First-principles data

[r²SCAN ΔSCF on r²SCAN+rVV10 geometries] α-cristobalite SiO2(101) with 4.9 single silanols per nm², Si atom (in C6H18ClSb2Si2; bonded to 3 C and Sb; one of 2 alike) of the adsorbed product of the step O-SbCl2* + Sb(SiMe3)3 → O-SbCl(Sb(SiMe3)2)* + SiMe3Cl (earlier: SbCl3 binds at O-H and loses Cl as HCl), coverage 0.61 per nm² (remark: not checked against measurements; the product may have lower forms): initial-state part of the Si 2p3/2 shift (relative to Si bonded to 3 C and Sb in gaseous Sb(SiMe3)3) = 0.62 eV
[LAK ΔSCF on r²SCAN geometries] amorphous In-Ga oxide (In:Ga = 1:1), In atom (neighbours O at 2.07, 2.08, 2.08, 2.17 and 2.17 Å; nearest metal Ga at 3.08 Å), defect-free, quenched sample 6 (remark: not checked against measurements; a learned potential made the glass): In 3d BE shift vs. mean In BE of the defect-free film = 0.08 eV